Computed values

| compound | symmetry | functional | net magnetic moment μ [μB per atom] |
|---|---|---|---|
| Cr8 Mo1 V2 | #12 | DFT (r2SCAN) | 0.00 |
| Ag1 Cu1 F3 | #14 | r2SCAN+U | 0.00 |
| C12 Co8 La20 Te7 | #225 | DFT (r2SCAN) | 0.00 |
| Na2CeMnSe4 | P2/m | DFT (r2SCAN) | 0.00 |
| Ba2 Cr1 Nb1 O6 | #194 | r2SCAN+U | 0.00 |
| Ag1 Pt12 Rh5 | #12 | DFT (r2SCAN) | 0.52 |
| Ac1 Mo1 O6 Pa1 | #7 | DFT (r2SCAN) | 0.22 |
| O10 Pa1 Pu4 | #87 | r2SCAN+U | 1.13 |